Calculated properties

Task: estimate the HSE result for ScRh4Ga3 (space group R-3m).
Answer: stiffness matrix element C33 337.0 GPa, stiffness matrix element C44 88.22 GPa, Poisson's ratio (Voigt–Reuss–Hill average) 0.303, longitudinal wave velocity of the polycrystalline aggregate 5.673 km/s, isotropic aggregate VS 3.016 km/s and elastic Debye temperature θD 415.4 K